DFT results

Compound	Symmetry	Functional	Remark	Bulk modulus K [GPa]	measured
Pd₂InF₈	C2/m, No. 12	PET-MAD-S 1.6 (machine-learned potential)	-	50	-
SrMgPt₂Al	I-4m2, No. 119	DFT-HSE06	-	86	-
RbKPdCl₄	Pmmm, No. 47	DFT-PBEsol	-	14	-
InGa₄P₃As₂	I-4m2, No. 119	DFT (LDA)	-	79	-
Pb₄CdSTe₄	R-3m, No. 166	DFT-PBEsol	-	50	-
RbBaBi	P6₃/mmc, No. 194	GAM	-	16	-
Tl5Cl2Br3	C2/m	PET-MAD-S 1.6 (machine-learned potential)	-	19	-
Cs3RbTlBr5	P1	DFT-PBEsol	-	13	-
LaAlTa₂O₈	Imm2, No. 44	DFT-PBEsol	-	153	-
Ca₃Cd₂Sb₄	C2/m, No. 12	PET-OMat-S (machine-learned potential)	-	34	-
NaCa₂CsCl₆	R3, No. 146	PET-MAD-S 1.6+D3(BJ) (machine-learned potential)	-	26	-
Ag2CdSnTe4	I-42m	DFT-PBEsol	-	45	-
AgAl3As2Te2	P-4m2	PET-OMAD-S (machine-learned potential)	-	57	-
PbSi₇C₈	F-43m, No. 216	DFT-PBEsol	-	201	-
ZnHg₄SSeTe₃	Cm, No. 8	PET-MAD-S 1.6+D3(BJ) (machine-learned potential)	-	46	-
LaAuPdIn	R3m, No. 160	DFT-PBEsol	-	81	-
TaNbCo₆	P4/mmm, No. 123	DFT-PBEsol	-	268	-
CoZn₂Al₆	P-62m, No. 189	SevenNet-0 (machine-learned potential)	doubtful: it relaxed to a cell whose proportions differ from the given one's by over 8%	64	-
Sn₂PbC	I-42d, No. 122	DFT (LDA)	-	73	-
Ba₂YK₅S₆	C2/m, No. 12	DFT-PBEsol	-	18	-
Ba₂PtCuSb₂	P-6m2, No. 187	DFT-PBEsol	-	58	-
BaLaCuS3	Cmcm	SevenNet-l3i5 (machine-learned potential)	-	49	-
Al₅Zn	P-6m2, No. 187	PET-MAD-S 1.6 (machine-learned potential)	-	82	-
Ge₃Sn	R3m, No. 160	PET-OMAD-S (machine-learned potential)	-	54	-
W₂SnP	P4mm, No. 99	PET-OMAD-S (machine-learned potential)	-	165	-
AgBiSCl₂	Cmcm, No. 63	PET-OMAD-S (machine-learned potential)	-	46	-
Ba₂Ag	I4/mcm, No. 140	PET-OMat-S (machine-learned potential)	-	13	-
VGe₂W₃	P4/mmm, No. 123	DFT-PBEsol	-	236	-
ZrAuZn₂	Fm-3m, No. 225	DFT-PBEsol	-	136	-
CdSn₂Br₆	C2/m, No. 12	r2SCAN+rVV10	-	20	-
Ni₃PtAu₄	R-3m, No. 166	EAM (force field)	-	165	-
beta-beryllia	-	DFT-r2SCAN	-	209	BeO (wurtzite, P63mc): bulk modulus 220.1 GPa